First-principles data

an N dangling bond (backed by two Si) with added F near the interface of nitrided SiO2 on Si0.75Ge0.25(110) strained to Si (d<sub>int</sub> = 0.2 Å (in Si<sub>0.75</sub>Ge<sub>0.25</sub>, from interface #2)) was studied in r²SCAN (remark: one site in one model; shallow levels aren't counted; a lower structure may be missing), where its lowest-energy charge state over the entire Si<sub>0.75</sub>Ge<sub>0.25</sub> bandgap equals 0.00 e.
Sn on Si's site near the interface of pseudomorphic Si0.75Ge0.25 on Si(001) (depth 2.1 Å in Si<sub>0.75</sub>Ge<sub>0.25</sub> from interface 1, 4 Si nearest neighbours) was studied in r²SCAN (remark: one site in one model; shallow levels aren't counted), where its lowest-energy charge state over the entire Si<sub>0.75</sub>Ge<sub>0.25</sub> bandgap equals 0.00 e.